DFT results

We ran r2SCAN on Nb5N4 (P321) and found that its D$_{calc}$ is 8.18 g/cc, its energy above the convex hull of competing phases is 44 meV per atom, its atomization energy per atom is 6.90 eV/atom and its density of states at the Fermi level is 0.27 per eV per atom.
We ran r2SCAN on ZnPd$_3$Fe$_2$ (Cmmm) and found that its K$_0$ is 166 GPa.
When the (311) face of Pd$_3$Se$_4$ (Fd-3m) is calculated with r2SCAN, the workfunction is 5.44 eV.
When RuCuO$_3$ (R-3m) is calculated with r2SCAN+U, the D$_{calc}$ is 5.82 g/cc, the energy above the convex hull of competing phases is 328 meV per atom and the density of states at the Fermi level is 0.11 per eV per atom.
We ran r2SCAN on IrTiSrO$_6$ (P312) and found that its E$_f$ is -2.20 eV/atom.
We ran r2SCAN on Mn2SnSb (Pnma) and found that its D$_{calc}$ is 6.89 g/cc, its energy above the convex hull of competing phases is 17 meV per atom, its atomization energy per atom is 3.19 eV/atom and its density of states at the Fermi level is 0.34 per eV per atom.
When YCa$_2$Se (P4/nmm) (compare: mixture) is calculated with RPBE against the same mixture relaxed again, the ΔE$_{RPBE}$ vs. competing-phase mixture is 148 meV per atom.
We ran the RPA on two polymorphs on FeLi$_2$F$_4$ (Pbam) and found that its change in the energy above the starting phase on going from DFT to RPA is 0.0 meV per atom and its energy with respect to the starting phase in the random-phase approximation is 0.0 meV per atom.
We ran r2SCAN on SrV3Si2 (Cmcm) and found that its E$_f$ is -0.21 eV/atom.
When GaCo$_2$Mg (Fm-3m) is calculated with r2SCAN, the shear modulus G is 78 GPa and the Young's modulus E is 185 GPa.
When the (213) surface of AgCu2AsS4 (I-42m) is calculated with r2SCAN (remark: may be polar), the surface energy σ is 0.38 J m⁻².
We ran r2SCAN on GaMn$_2$Po (P4/nmm) and found that its shear modulus G is 12 GPa and its Young's modulus E is 32 GPa.